DFT results

Q: What does DFT-PBE give for CdSiO$_{3}$ (space group C2/m)?
A: The enthalpy of formation is -1.99 eV per atom.
Measurements on CdSiO3 (phase not stated) find a formation enthalpy of -271.06 kcal/mol (298 K).